The reaction O-H* + O-SnMe3* → (O)2SnMe2* + CH4 (later ligand exchange; following O-H* + SnMe4 → O-SnMe3* + CH4; the grafted Sn is bonded to one O of the surface) on amorphous SiO2 with 4.1 × 10¹⁴ OH groups/cm² (1.45 nm² cell) was studied in HSE06-D3(BJ)//r²SCAN+rVV10 with a ωB97M-V cluster correction (remark: r2SCAN+rVV10 missed its lab check on barriers; may be largely strain; one patch of a glass that a learned potential made), where its energy barrier equals 1.58 eV and its reverse activation energy relative to the adsorbed products equals 2.04 eV. The etch step HCl(g) → Cl (on 3 Ti) + H (on 3 Ti) (HCl breaking its H-Cl bond) on TiN(111) with Ti termination, clean (0.93 nm² cell) was studied in r²SCAN+rVV10 (remark: not checked against measurements; no saddle was found; r2SCAN+rVV10's magnetism here may be an artefact), where its transition-state energy relative to the initial state of the path equals 0.00 eV. Within HSE06-D3(BJ)//r²SCAN+rVV10, the etch step (*N)SiF3 + HF(g) → *NH + SiF4(g) (HF breaking the last Si-N back bond, with a neighbouring group of the surface as the proton's relay; once the site has reacted with 2 HF) on β-phase Si3N4 (0001) surface functionalized with OH at 6.0 groups/nm² and NH at 6.0 groups/nm² (1.50 nm² cell) (remark: r2SCAN+rVV10 missed its lab check on barriers; a lower path may exist; the surface is metastable, as it has a lower form) is found to have an activation barrier relative to the adsorbed reactants of 2.10 eV, a transition state energy ETS referenced to the free reactants of 1.52 eV and a reverse activation energy relative to the adsorbed products of 2.38 eV. The etch step *AuF + *F → AuF2(g) (the Au is an adatom, and takes F from the terrace) on Au(111) with 0.9×10¹⁴ F/cm² on its terrace (1.16 nm² cell) was studied in r²SCAN+rVV10 (remark: not checked against measurements), where its reaction barrier equals 0.30 eV and its reverse activation energy from the adsorbed products equals 0.75 eV. The etch step (*Ge)2(*SiH)Ge• + Br2(g) → (*Ge)2(*SiH)GeBr + Br(g) (the dangling bond taking Br from Br2) on hydrogen-passivated Si0.5Ge0.5(100)-2×1 surface with a single H bonded to every dimer atom (1.22 nm² cell) was studied in r²SCAN+rVV10 (remark: this method missed its lab check on barriers; a higher saddle may lie on the way; no saddle was found; one random arrangement of the alloy; semilocal DFT tends to lower or remove radicals' barriers), where its activation energy barrier with the start of the path taken as zero equals 0.00 eV. Within r²SCAN+rVV10, the etch step (*P)2(*PH)GaCl → the surface without it + GaCl(g) (GaCl leaving; once the site has reacted with 1 HCl) on clean (110) surface of GaP (1.25 nm² cell) (remark: not checked against measurements; a spin crossing wasn't calculated; a structure isn't fully relaxed; it's only for a move to another site; its electronic state is in doubt; the saddle may be that of another motion) is found to have a reaction barrier of 3.16 eV and a reverse activation energy from the adsorbed products of 1.15 eV. Within r²SCAN+rVV10, the etch step *Al + *OH + HF(g) + H2O(g) → *Al-F + H2O(g) + H2O(g) (HF turning OH into H2O, with H2O as the proton's relay) on Al2O3(1-102) (α phase) with a hydroxylated surface of 4.1 terminal and 4.1 bridging OH per square nanometre (1.22 nm² cell) (remark: not checked against measurements; a higher saddle may lie on the way; the barrier may be largely the molecule's release from another site; the saddle covers only a later part of the step) is found to have an activation barrier relative to the adsorbed reactants of 0.92 eV, a transition state energy ETS referenced to the free reactants of -1.92 eV and an overall Ea (max. rise from any state to a later one, incl. desorption) of 3.87 eV. The reaction Si-C + CH3OH → Si-OCH3 + H-C of one molecule with one Si-C bond in amorphous Si40O40N18C10H14 cell representing SiOCN with 11 at.% H (at the bond with the lowest transition state found) was studied in r²SCAN on r²SCAN+rVV10 geometries (remark: barely checked against measurements; the glass is a bond-switching model; probably about 0.2 eV too low, to judge by coupled cluster on molecules), where its barrier to reaction from the molecule's energetically most favourable state beside the bond equals 0.10 eV. Within r²SCAN+rVV10, the etch step (*Si)2(*SiH)Si• + IF5(g) → (*Si)2(*SiH)SiF + IF4(g) (the dangling bond taking F from IF5) on Si(100)-(2×1), with one H on each dimer atom (1.18 nm² cell) (remark: this method missed its lab check on barriers; semilocal DFT tends to lower or remove radicals' barriers) is found to have an activation barrier relative to the adsorbed reactants of 0.21 eV and a transition state energy ETS referenced to the free reactants of -0.13 eV. The reaction AlCl3(g) + H* → AlCl2* + HCl(g) (exchange with a surface group; the molecule's Cl atom bonds to the surface group's H atom, and the rest of the molecule stays on the surface) at a surface N adatom on H-covered InN(0001) with a 2×2 N-adatom reconstruction (1.30 nm² cell) was studied in HSE06-D3(BJ)//r²SCAN+rVV10 (remark: not checked against measurements; a lower path may exist; the saddle may be that of another motion), where its activation barrier relative to the adsorbed state equals 3.35 eV, its relative energy of the transition state (zero = separated reactants) equals -0.28 eV, its reverse activation energy from the adsorbed products equals 0.13 eV and its effective energy barrier including the desorption step (largest climb from any state to any later state) equals 3.68 eV. Within rev-vdW-DF2//r²SCAN+rVV10, the reaction GaCl3(g) + H* → GaCl2* + HCl(g) (exchange with a surface group; the two bonds swap partners) at a surface Ge atom on H-covered Ge(111) (1.25 nm² cell) (remark: not checked against measurements) is found to have an activation barrier relative to the adsorbed state of 1.11 eV, a relative energy of the transition state (zero = separated reactants) of 0.48 eV and a reverse activation energy from the adsorbed products of 0.83 eV. Within r²SCAN+rVV10, the etch step *HfCl + HCl(g) → *HfCl-Cl + H (on 1 O), where Cl is shared with Hf (HCl splitting its H-Cl bond; once the site has reacted with 1 HCl) on clean (001) facet of m-HfO2 (1.06 nm² cell) (remark: not checked against measurements; the surface is metastable, as it has a lower form) is found to have an activation barrier relative to the adsorbed state of 0.05 eV, an apparent activation barrier relative to the separated reactants of -0.25 eV, an Eb,rev of 0.87 eV and a highest overall barrier between any state and a later state on the energy profile of 0.05 eV. Within rev-vdW-DF2 on r²SCAN+rVV10 geometries, the reaction Si-H + HBr → Si-Br + H2 of one molecule with one Si-H bond in non-crystalline SiCN hydrogenated to 21 at.% H (cell formula Si46N32C26H28) (at the bond with the lowest transition state found) (remark: barely checked against measurements; the glass is a bond-switching model; this glass's gap and easiest reactions may be those of defects; probably about 0.2 eV too low, to judge by coupled cluster on molecules; the molecule may have easier ways to react) is found to have a barrier to reaction from the molecule's energetically most favourable state beside the bond of 0.44 eV. The reaction Ga-O + NH3 → Ga-NH2 + H-O of one molecule with one Ga-O bond in InGaZnO4 glass (at the bond with the lowest transition state found) was studied in PBE0-D3(BJ) on r²SCAN+rVV10 geometries (remark: barely checked against measurements; a learned potential made the glass; probably about 0.2 eV too low, to judge by coupled cluster on molecules; the search is unsure in glasses with a metal; includes the molecule's move from another atom, where it may react more easily), where its barrier to reaction from the molecule's energetically most favourable state beside the bond equals 1.10 eV. The reaction Cl* + H* → HCl(g) (recombinative desorption) at facing atoms of two dimer rows (Ge-Cl and Sn-H) on otherwise clean Ge(001)-2×1 (2.56 nm² cell) was studied in rev-vdW-DF2//r²SCAN+rVV10 (remark: r2SCAN+rVV10 missed its lab check on barriers), where its energy barrier equals 0.85 eV, its reverse activation energy from the adsorbed products equals 0.18 eV and its effective energy barrier including the desorption step (largest climb from any state to any later state) equals 0.97 eV. Within RPBE//r²SCAN+rVV10, the reaction Zn(CH3)2(g) → ZnCH3* + CH3* (dissociative adsorption; ZnCH3 goes to the P atom and CH3 to the In atom) at two top atoms that face each other across a trough (bare In and bare P) on clean (110) surface of InP (1.47 nm² cell) (remark: r2SCAN+rVV10 missed its lab check on barriers) is found to have an activation barrier relative to the adsorbed state of -0.16 eV, a relative energy of the transition state (zero = separated reactants) of 0.15 eV, an energy barrier of the reverse step of 0.19 eV and an energetic span δE, max(Ej − Ei) with state j after state i of 0.31 eV.